Calculated properties

| Formula | Symmetry | Method | E_f [eV/atom] | measured |
|---|---|---|---|---|
| Rh2CdPb2 | P4/mbm, #127 | DFT-r2SCAN | -0.07 | - |
| RbMn2TcN4 | I-42m | PBE0 | -0.10 | - |
| NaHg4F5 | Pmn2_1, #31 | DFT-r2SCAN | -1.63 | - |
| Ru3Rh4B3 | P6_3mc, #186 | DFT-r2SCAN | -0.18 | - |
| Pr6Fe13Cu | I4/mcm, #140 | DFT-r2SCAN | 0.04 | - |
| CNSeI | P21 | r²SCAN+D4 | 0.48 | - |
| NaZnSb | P63/mmc | HSEsol | -0.37 | - |
| GdS | Fm-3m | r²SCAN+rVV10 | -2.32 | formation enthalpy = -440 kJ/mol (298 K, solution calorimetry) |
| YHfF7 | Ama2, #40 | DFT-r2SCAN | -4.24 | - |
| Fe13Ge3 | Pm-3m, #221 | DFT-r2SCAN | -0.03 | - |
| ScFeRhGe | F-43m, #216 | DFT-r2SCAN | -0.50 | - |
| Y2Ta2Co15 | R-3m, #166 | DFT-r2SCAN | -0.06 | - |
| TlVF3 | P6_3mc, #186 | r²SCAN+U | -2.52 | - |
| K4MnO3I2 | C2/m | r²SCAN+rVV10 | -1.84 | - |
| Mn3(PO4)2 | Cmce, #64 | r²SCAN+U | -2.38 | Mn3(PO4)2 (phase not stated): formation enthalpy = -771 kcal/mol (298 K, precipitated) |
| Li2TiO3 | C2/c, #15 | DFT-r2SCAN | -2.87 | Li2TiO3 (A): formation enthalpy = -1670.7 kJ/mol (298 K) |
| Rb2ZnSiTe4 | I-42m, #121 | DFT-r2SCAN | -0.75 | - |
| NaSbSe2 | P4_12_12, #92 | r²SCAN+rVV10 | -0.75 | - |
| MnCoP | F-43m, #216 | DFT-PBE | -0.41 | - |
| TcNiSi | Pnma | DFT-r2SCAN | -0.49 | - |
| BaTaSe3 | P6_3/mmc, #194 | r²SCAN+rVV10 | -1.53 | - |
| Ir2TeBr5 | P-1 | r²SCAN+D4 | -0.37 | - |
| Ba2CuO2(CO3) | I-42m | DFT-r2SCAN | -2.17 | - |
| NiPO4 | Cmcm, #63 | r²SCAN+U | -1.80 | - |